Calculated properties

aqueous-phase oxidation of SiH(SiH₃)₂-GeH₃ (a cluster representing SiGe) at the Si-Ge bond by the HO₂⁻ ion, 3 additional explicit water molecules, 1 M etchant, stepwise oxidation by ωB97M-V/C-PCM//B3LYP-D4 (remark: this method missed its lab check) => G(reactant complex) − G(separated reactants) at 25 °C 25.2 kJ mol⁻¹, ΔG‡(TS1) vs. separated reactants (Si–O formation, 25 °C) 27.2 kJ mol⁻¹, Gibbs free energy of the intermediate (adduct) relative to the separated reactants at 25 °C 1.7 kJ mol⁻¹, relative Gibbs energy of TS2 at 25 °C (forming Ge–O, breaking Si–Ge and O–O, transferring H, separated reactants = 0) 41.2 kJ mol⁻¹, ΔG of the product complex vs. separated reactants (25 °C) -402.1 kJ mol⁻¹
hydroxylated m-ZrO₂(-111) with 4.5 bridging OH groups per nm², reaction O-Zr(NMe2)3* + O3 → O-Zr(NMe2)2(NMeCH2-OOOH)* (oxidant's insertion; following O-H* + Zr(NMe2)4 → O-Zr(NMe2)3* + HNMe2; the grafted Zr is bonded to two O of the surface), 1.33 nm² surface cell by RPBE//r²SCAN+rVV10 (remark: not checked against measurements) => E_rxn (product vs. separated reactants) -1.53 eV, product energy referenced to the separated reactants, at the energetically preferred site found -1.38 eV
CH₂C* dissociation into CHC* and H* on the Si-terminated C49-TiSi₂(021) surface (a < c < b) by harmonic transition-state theory on optB88-vdW//rev-vdW-DF2 (remark: the same calculation in rev-vdW-DF2 missed its lab check on barriers) => log10(k1/s⁻¹), forward step, T = 200 °C 5.6, log10(k1/s⁻¹), forward step, T = 300 °C 6.9, log10(k1/s⁻¹), forward step, T = 400 °C 7.8, 300 °C reverse rate constant per site at unit coverages, log10(k/s⁻¹) 6.3
an interstitial O2 molecule in amorphous In-Ga oxide (In:Ga = 3:1), at a site beside a void where it rests at charge 0 as a triplet O2 molecule, with O bonded to In at 2.64 Å, and O bonded to In at 2.51 Å, In at 2.51 Å, Fermi level at the conduction band minimum, against O2 gas by HSE06 (relaxed in HSE06) (remark: a learned potential made the glass; not checked against measurements, and a related check on crystals missed; without dispersion; one site in one model) => E_form, charge state 0 1.58 eV
Li adatom on porous free-standing graphene lacking one six-atom ring, the 6 dangling-bond edge atoms each capped by one H by r²SCAN+rVV10 (remark: this method missed its lab check) => saddle-point energy for permeation relative to the free atom -0.01 eV, E_f of the penetration transition state (μ_Li = bulk Li) 1.61 eV, energy relative to an adatom on the pristine sheet at the transition state for passing through 1.37 eV
reactant complex of the gas-phase ligand exchange CoCp(CO)2 + AlH3 → CoH(CO)2 + AlH2Cp, singlet spin state by ωB97X-D3(BJ) => ΔS with respect to the free reactants at 298 K and 1 bar -159.8 J/(mol K), bond length d_Co–Al of the additional bond between the two reacting species 2.61 Å, Co–Al Mayer BO (additional inter-reactant bond) 0.29, sum of Hirshfeld charges on the atoms of the first reactant 0.33 e
Al(C2H5)3 adsorbed on Al-terminated RuAl(100) precovered with 4.7 C2H5 per nm², 1.07 nm² cell by rev-vdW-DF2 (remark: this method missed its lab check on clean surfaces; it binds differently on the clean surface) => ΔΔE_ads vs. clean surface (positive = weaker binding) 1.00 eV
slab of Pca2_1 Hf₀.₅Zr₀.₅O₂(001) in contact on both sides with the Co face of short-circuited CoSi₂(001) electrodes, 8 cation planes thick, ordered alloy, fluorite-type CoSi2 strained to fit the film, abrupt single-domain model, polarization counted from cubic fluorite, polarized from bottom to top, with one O vacancy in the outermost layer at the bottom interface, one per 53 Å², neutral cell by PBEsol with a finer k-mesh on r²SCAN+rVV10 geometries (remark: not checked against measurements; the electrode is strained by up to 5.1%) => uncorrected E_vac relative to O₂ at 0 K 4.01 eV
ZnO (zinc oxide), N_O–V_Zn, net charge -2, electron spin 1/2, roughly Cs local symmetry by r²SCAN on HSE06 geometries => total spin population on the N atoms 0.88 electrons, total spin population on the O atoms 0.07 electrons, total spin population on the Zn atoms 0.05 electrons
PH3 adsorbed on α-cristobalite SiO2(101) with 4.9 Si-CH3 per nm², coverage 0.61 per nm², intact by r²SCAN+rVV10 => adsorption-induced deformation energy of the surface 0.00 eV, deformation energy of the adsorbate 0.00 eV, interaction energy of the strained adsorbate and surface in the distortion/interaction analysis -0.18 eV, dispersion component of the adsorption energy from the nonlocal correlation functional -0.11 eV, adsorption-induced change in zero-point energy 0.03 eV, top harmonic vibrational wavenumber of the adsorbate 2412 1/cm
oxidative addition RhCl(PF₃)₂(g) + HCl(g) → RhHCl₂(PF₃)₂(g) by transition-state theory with Eckart tunneling on PBE0-D3(BJ)//ωB97X-D3(BJ) (remark: the same calculation in ωB97M-V missed its lab check on rates; overstated, as the saddle lies below the reactants; may be far slower at low pressure) => log10 rate constant (cm3 molecule-1 s-1, 100 °C, high-P limit) -10.9, log10 rate constant (cm3 molecule-1 s-1, 200 °C, high-P limit) -11.3, log10 rate constant (cm3 molecule-1 s-1, 300 °C, high-P limit) -11.6, log10 rate constant (cm3 molecule-1 s-1, 400 °C, high-P limit) -11.8
gas-phase dissociative electron attachment e⁻ + SnHMe → SnMe⁻ + H by PBE0-D3(BJ)//ωB97X-D3(BJ) (remark: not checked against measurements) => thermochemical threshold Eth(0 K) 1.56 eV
a-Si₃N₄ slab terminated by NH₂ (4.3 nm⁻²) and NH (4.3 nm⁻²), benzenethiol adsorbed, 1.16 nm² supercell by r²SCAN+rVV10 (remark: one patch of a glass that a learned potential made; the slab has a lower form) => dipole moment change per cell upon adsorption (positive end outward = positive) -0.35 e Å, shift in the adsorption energy due to zero-point vibrations 0.03 eV, adsorption entropy from harmonic vibrational frequencies at 250 °C and 1 bar -174 J/(mol K)
abstraction reaction SiH₄ + OH → SiH₃ + H₂O in the gas phase by PBE0-D3(BJ)//ωB97X-D3(BJ) => ΔH_rxn at 298 K -111.9 kJ mol⁻¹
fluorinated α-Al₂O₃ (0001) surface with an F coverage of 15.3 nm⁻², ligand transfer F* + BCl3 → Cl* + BFCl2, which hands Cl to a top Al atom (originally bonded to 3 O and 3 F; already with 2 Cl in place of as many F), 1.37 nm² surface cell by HSE06-D3(BJ)//r²SCAN+rVV10 (remark: not checked against measurements) => pre-reaction adsorption energy, negative for a bound state -0.42 eV
GaAs (F-43m) with S on 1.56% of the As sites (3.4×10²⁰ cm⁻³), periodic array of neutral dopants, at the undoped r2SCAN lattice, no spin-orbit coupling by LAK on r²SCAN geometries (remark: not checked against measurements; the sampled k-points may miss some valleys) => Fermi energy measured from the bottom of the conduction band in the dopant-free host with as many added electrons and a uniform neutralizing background 0.479 eV